Formula & System & Theory & Remark & Bader charge of interlayer C, averaged over atoms [e] & d$_{min}$(C-Mo) [Å] \\
\hline
bcc-Mo(110)/C/bcc-Mo(110) with an interfacial C areal density of 3.6 nm⁻² & listed in order from bottom to top, close-packed rows aligned in plane & r2SCAN meta-GGA & an idealized interface & -1.54 & 2.00 \\